Computed values

compound; symmetry; case; method; remark; result
borophosphosilicate glass with a 3:2:14 molar ratio of boron to phosphorus to silicon (model composition Si28B6P4O75); -; one He atom, at one cell's bottleneck, in a ring of 5 Si, 1 B, 1 P and 7 O atoms, centred 2.23 Å from the nearest atom of the undisturbed glass, closest contact He to B 2.41 Å; r2SCAN+rVV10; "not checked against measurements; the glass is a bond-switching model"; "E_a for permeation (highest transition state on the easiest route through the glass vs. the free gas) 0.14 eV; E_TS − E_min for diffusion (TS: highest point of the easiest path through the glass, min: lowest-energy site) 0.19 eV; zero-point energy correction to the permeation barrier 0.04 eV"
monoclinic HfO2; P21/c; Ca on Hf's site next to Si on Hf's site, charge -2, C1 symmetry; HSE06 at r2SCAN's lattice; the structure may be metastable in r2SCAN; average distance between the defect Si atom and 3 neighboring O atoms 1.649 angstrom